With r2SCAN+rVV10, we obtain for Ca3VN3(010) [Cmcm] covered by TaN(11-20) [P-6m2] (remark: this method failed a lab check: work of separation) an ideal work of separation of 2.41 J m-2.

With r2SCAN+rVV10, we obtain for CuAl2(110) [I4/mcm] covered by FeNi3(111) [Pm-3m] an ideal work of separation of 4.13 J m-2, a closest atomic contact across the interface of 2.39 angstrom and a ΔΦ (FeNi3 relative to CuAl2) of 0.733 eV.

With r2SCAN+rVV10 with HSE06 band edges, we obtain for TlSbTe2(0001) [R-3m] deposited on MoSe2(0001) [P63/mmc] a band offset VBM(TlSbTe2) − VBM(MoSe2) of 1.17 eV and a band offset CBM(TlSbTe2) − CBM(MoSe2) of -0.119 eV.

With r2SCAN with HSE06 band edges, we obtain for the Lu3Si5/CdZnTe2(110) contact (remark: this method failed a lab check: a barrier's change between two contacts on one III–V crystal; this method failed a lab check: a barrier's change between two nitrides or other such compounds on Si or Ge) an n-type SBH of 0.614 eV and a p-type SBH of 0.863 eV.

With r2SCAN+rVV10, we obtain for InSe(0001) [P63/mmc] covered by In(110) [I4/mmm] a closest atomic contact across the interface of 3.55 angstrom and an interfacial dipole shift of -0.272 eV.

Calculations on LiO(10-10) [P63/mmc] covered by TiSi(001) [Pnma] with r2SCAN+rVV10 yield a closest atomic contact across the interface of 1.78 angstrom and an interfacial dipole shift of 1.14 eV.

Calculations on Pt(111) [Fm-3m] covered by AlTi4N3(0001) [P63/mmc] with r2SCAN+rVV10 yield an ideal work of separation of 6.50 J m-2, a closest atomic contact across the interface of 2.40 angstrom and a ΔΦ (AlTi4N3 relative to Pt) of -0.916 eV.

Calculations on chromium(III) borate (CrBO3) [R-3c, #167] with r²SCAN yield a net magnetic moment μ of 0.0 Bohr magnetons per atom.